Simulation summary

Ni6AuZnN2 [Fm-3m]
functional: r2SCAN
3d orbital population per Ni atom (occupied states): 8.8
normalized first moment of the occupied Ni 3d projected density of states about EF: -1.74 eV
5d orbital population per Au atom (occupied states): 9.7
normalized first moment of the occupied Au 5d projected density of states about EF: -4.65 eV
3d orbital population per Zn atom (occupied states): 10
normalized first moment of the occupied Zn 3d projected density of states about EF: -7.30 eV